First-principles data

We ran ωB97X-D3(BJ) on gaseous TiPh(OMe)3⁻ (doublet, anion of: trimethoxo(phenyl)titanium) and found that its charge on the Ti atom from Hirshfeld population analysis (HPA) is 0.48 e, its Hirshfeld fragment charge, C6H5 is -0.46 e, its lowest net charge (Hirshfeld) on an individual methoxido ligand is -0.37 e, its highest sum of Hirshfeld atomic charges within one methoxide ligand is -0.33 e, its Hirshfeld spin density on Ti is 0.86 and its stockholder spin population of the phenyl ligand is 0.07.
We ran HSE06 on r2SCAN geometries on an O atom (bonded to 1 In, 1 Ga and 2 Zn; 3.42 Å from the defect) at an O vacancy with one H 3.9 Å away (charge -1; as H on metal; the missing O was bonded to 1 In, 2 Ga and 1 Zn; the metals nearest to the vacant site are Ga at 1.8 Å, In at 2.0 Å, In at 2.2 Å, Zn at 2.5 Å and In at 3.2 Å) in amorphous In-Ga-Zn oxide (In:Ga:Zn = 1:2:1) (remark: such values missed their lab check; a learned potential made the glass; the structure isn't a minimum in HSE06; metals trap two of the electrons, and in HSE06 such forms are almost never as stable as charge +1) and found that its nuclear quadrupole coupling constant C_Q of ¹⁷O is 1.29 MHz.